Calculated properties

compound & symmetry & case & functional & mean initial-state E_B(W 4f7/2) [eV] & largest initial-state W 4f7/2 core-level shift between any two sites [eV] \\
\hline
W9Nb & P2/m & element: W & r2SCAN, initial state alone & 31.26 & 0.25 \\